- niobium (Im-3m), nitrogen interstitial at a screw dislocation with Burgers vector b = 1/2⟨111⟩, slip vector 1/2⟨111⟩, line sense along ⟨111⟩, one defect per 8.5 Å of dislocation length: DFT-PBEsol distance from N to its nearest atom (in the bulk) 2.02 Å, Löwdin charge of N (in the bulk) -0.60 e
- gallium arsenide (F-43m), substitutional N on the As site at the Ga-core undissociated 60° dislocation, Burgers vector 1/2⟨110⟩, line along ⟨110⟩, glide plane (111), core structure: glide set, with a 5/7 ring and a single period, one defect per 16.0 Å of line: DFT (r2SCAN) distance from N to its nearest atom (in the bulk, charge 0) 2.07 Å, Löwdin charge of N (in the bulk, charge 0) -0.71 e, relaxation volume (in the bulk, charge 0) -29.3 Å³